First-principles data

Compound; System; Method; Interatomic distance R(Co-Cl) for the bond cleaved during the reaction [Å]; Mayer bond order (MBO) of the Co–Cl bond cleaved during the reaction; Interatomic distance R(Al-H) for the bond cleaved during the reaction [Å]; Mayer bond order (MBO) of the Al–H bond cleaved during the reaction; Co-H bond distance (bond that forms during the reaction) [Å]; Mayer bond order of the Co–H bond formed in the reaction
an intermediate of the gas-phase ligand exchange Co(tmeda)Cl2 + AlH(CH3)2 → CoH(tmeda)Cl + Al(CH3)2Cl; "quartet, with both the old and the new bonds; tmeda: tetramethylethylenediamine"; ωB97X-D3(BJ); 2.47; 0.39; 1.70; 0.52; 1.74; 0.44